First-principles data

| Formula | System | Theory | Remark | Relative energy ΔE of the reactant complex (free gas + empty glass = 0) [eV] |
|---|---|---|---|---|
| phosphosilicate glass with one P to eight Si (modelled as Si32P4O74) | reaction P-O + NH3 → P-NH2 + H-O of one molecule with one P-O bond, at one 1.55 Å bond picked as typical, with the attacked P bonded to 4 O, and the leaving O to 1 P and 1 Si at an angle of 147° to the bond | PBE0-D3(BJ) on r2SCAN+rVV10 geometries | not checked against measurements; the glass is a bond-switching model | -0.31 |
| amorphous Si28B24N54C8H10 cell representing SiBCN with 8 at.% H | reaction B-N + H2O → B-OH + H-N of one molecule with one B-N bond, at one 1.44 Å bond picked for a low product, with the attacked B bonded to 2 N and 1 C, and the leaving N to 1 H and 2 B at angles of 104° and 114° to the bond | PBE0-D3(BJ) on r2SCAN+rVV10 geometries | not checked against measurements; the glass is a bond-switching model; this glass's gap and easiest reactions may be those of defects | -0.15 |
| SiO2 in non-crystalline form | reaction Si-O + CH3OH → Si-OCH3 + H-O of one molecule with one Si-O bond, one site picked for a low-lying product, d(Si–O) = 1.62 Å, ∠Si–O–Si = 143°, attacked Si bound to 4 O, leaving O to 2 Si | rev-vdW-DF2 on r2SCAN+rVV10 geometries | not checked against measurements; a learned potential made the glass | -0.33 |
| amorphous Si40O40N18C10H14 cell representing SiOCN with 11 at.% H | reaction Si-O + H2O → Si-OH + H-O of one molecule with one Si-O bond, one typical scissile bond of 1.66 Å, first coordination shell of the attacked Si: 2 O, 1 N, 1 C, of the leaving O: 2 Si subtending 120° | PBE0-D3(BJ) on r2SCAN+rVV10 geometries | not checked against measurements; the glass is a bond-switching model | -0.42 |
| borophosphosilicate glass with a 3:2:14 molar ratio of boron to phosphorus to silicon (model composition Si28B6P4O75) | reaction B-O + NH3 → B-NH2 + H-O of one molecule with one B-O bond, for cleavage of an individual 1.37 Å B–O bond chosen for a low-lying transition state, target B bearing 3 O, departing O shared by 1 B and 1 Si, bridging angle 144° | r2SCAN+rVV10 | not checked against measurements; the glass is a bond-switching model | -0.53 |
| SiN:H (Si-rich, amorphous, H content 13 at.%, model Si52N56H16) | reaction Si-N + H2O → Si-OH + H-N of one molecule with one Si-N bond, one Si–N bond (1.78 Å) chosen for a low-lying TS, with 3 N and 1 Si around the attacked Si and 3 Si around the leaving N, whose other bonds lie at 103° and 113° to it | PBE0-D3(BJ) on r2SCAN+rVV10 geometries | not checked against measurements; the glass is a bond-switching model | -0.58 |
| OSG (SiCOH) with two methyl groups per three Si atoms (modeled as Si27C18O45H54) | reaction Si-O + H2 → Si-H + H-O of one molecule with one Si-O bond, attack at the Si of one SiO4 unit, 1.61 Å bond taken as typical, leaving O shared by 2 Si with a bridging angle of 145° | r2SCAN+rVV10 | not checked against measurements; the glass is a bond-switching model | -0.09 |
| fluorosilicate glass (SiOF) with 7 atomic percent fluorine (model composition Si36F8O68) | reaction Si-F + HF → Si-F + HF of one molecule with one Si-F bond, at one 1.58 Å bond picked for a low transition state, with the attacked Si bonded to F at 1.58, O at 1.60, O at 1.61 and O at 1.61 Å, and the leaving F to Si at 1.58 Å, the 1st of 2 such | r2SCAN+rVV10 | not checked against measurements; the glass is a bond-switching model | -0.48 |
| low-k organosilicate glass (SiCOH) with a 1:1 CH3:Si ratio (Si22C22O33H66 supercell) | reaction Si-O + HCl → Si-Cl + H-O of one molecule with one Si-O bond, a single typical 1.63 Å bond between the attacked Si (bound to 3 O, 1 C) and the leaving O (bound to 2 Si, bond angle 145°) | PBE0-D3(BJ) on r2SCAN+rVV10 geometries | not checked against measurements; the glass is a bond-switching model | -0.48 |
| hydrogenated amorphous silicon carbonitride (SiCN:H) with 21% H (modelled as Si46N32C26H28) | reaction Si-N + HF → Si-F + H-N of one molecule with one Si-N bond, at one 1.79 Å bond picked as typical, with the attacked Si bonded to 3 N and 1 C, and the leaving N to 3 Si at angles of 116° and 120° to the bond | PBE0-D3(BJ) on r2SCAN+rVV10 geometries | not checked against measurements; the glass is a bond-switching model; this glass's gap and easiest reactions may be those of defects | -0.63 |
| LaAlO3 in non-crystalline form | reaction La-O + NH3 → La-NH2 + H-O of one molecule with one La-O bond, at one 2.37 Å bond picked for a low product, with the attacked La bonded to 6 O, and the leaving O to 4 La at angles of 96°, 115° and 138° to the bond | r2SCAN on r2SCAN+rVV10 geometries | not checked against measurements; a learned potential made the glass; other bonds change too; the search is unsure in glasses with a metal | -0.61 |
| Si4O5N2 in non-crystalline form | reaction Si-O + H2O → Si-OH + H-O of one molecule with one Si-O bond, a single typical 1.61 Å bond between the attacked Si (bound to 3 O, 1 N) and the leaving O (bound to 2 Si, bond angle 149°) | r2SCAN+rVV10 | not checked against measurements; a learned potential made the glass | -0.19 |